DFT results

Mg2HgSSe2 in No. 156 by r2SCAN+SOC → effective mass of electrons 0.14 m_0
In2Ga5Sb7 in No. 160 by MACE-MPA-0+D3(BJ) (machine-learned potential) (remark: without LO-TO splitting) → highest Γ-point phonon frequency 206 cm-1
Y4ScAlN6 in C2/m by AK13 → mean electronic dielectric constant ε∞ 8.026, direction-averaged n(0) 2.833
Pb2CdI6 in P-31m, at 3 GPa by r2SCAN+D3(BJ) → minimum optical phonon frequency ω_min at the Γ point (imaginary modes negative) 12.57 cm-1
Cd2OS in P3m1, at 1 GPa by optPBE-vdW → computed electronic band gap 0.00 eV
Hg3SeTe2 in P63mc by r2SCAN → volume 33.5 Å³/atom
Ta2NbSi in No. 40 by MS-PBEl (remark: doubtful: it includes the strain energy of another functional's geometry) → formation energy -0.28 eV per atom
LuAu4Sn in P6/mmm by PET-OMat-S (machine-learned potential) (remark: without LO-TO splitting) → highest Γ-point phonon frequency 135 cm-1